| Crystal | Symmetry | Method | Formation energy [eV/atom] | measured |
|---|---|---|---|---|
| C15H14N4O4 | P-1, No. 2 | r2SCAN+rVV10 | 0.0 | - |
| Nd4NI3Cl2 | C2/m | r2SCAN+rVV10 | -1.8 | - |
| NpPb3Na2Se6 | C2/m, No. 12 | r2SCAN+rVV10 | -1.1 | - |
| Ga2Fe6C | P4/mmm, No. 123 | r²SCAN | 0.0 | - |
| Au4AtCl3 | Cmm2, No. 35 | r2SCAN+rVV10 | -0.2 | - |
| C10H18BaN2O18 | C2/m, No. 12 | r2SCAN+rVV10 | -1.0 | - |
| Al2CaSr2Ge2 | Immm, No. 71 | r²SCAN | -0.6 | - |
| Ba4Te3Se | Pmmm, No. 47 | r2SCAN+rVV10 | -2.2 | - |
| YClF2 | Cmcm, No. 63 | r²SCAN | -3.9 | - |
| GaNiFe6N2 | Fm-3m, No. 225 | r²SCAN | 0.0 | - |
| hexagonal Al3Pu | - | r²SCAN | -0.4 | formation enthalpy = -35.4 kcal/mol (298 K) |
| VNbSe5 | P21/m, No. 11 | r2SCAN+rVV10 | -0.8 | - |